otherwise clean GaN(10-10), reaction CH3* + H* → CH4(g) (recombinative desorption) at two bonded surface atoms (Ga-CH3 and N-H), 1.32 nm² cell; r2SCAN+rVV10 (remark: this method missed its lab check on barriers); forward reaction barrier, Ea,fwd: 2.39 eV; ΔE‡_rev (adsorbed products): 1.00 eV
the gas-phase ion-pair formation e⁻ + SiOCl → SiO⁺ + Cl⁻ + e⁻; PBE0-D3(BJ)//ωB97X-D3(BJ) (remark: not checked against measurements); 0 K thermochemical limit for the reaction: 9.96 eV
Au_3 on H-terminated Si(100)-(2×1), one H per dimer atom, lowest-energy configuration found, surface reaction allowed; r2SCAN+rVV10 (remark: it reacts with the surface, and a lower structure may well be missing); shortest Au-Au distance in the cluster: 2.69 angstrom; distance to the nearest surface H atom: 1.60 angstrom; total Bader charge of the cluster: -1.29 e; total Hirshfeld spin moment of the cluster: 0.5 μB; adhesion energy relative to the free cluster frozen in its supported geometry (positive = bound): 4.90 eV
elementary step SiF₂I* + * → SiF₂* + I* on NiSi₂(111) with Si termination; harmonic transition-state theory on RPBE//rev-vdW-DF2; lg(k_fwd/s⁻¹) at 200 °C: 4.1; lg(k_fwd/s⁻¹) at 300 °C: 5.5; lg(k_fwd/s⁻¹) at 400 °C: 6.6; log10(k_rev/s⁻¹) at 300 °C, per site at unit coverages: 5.8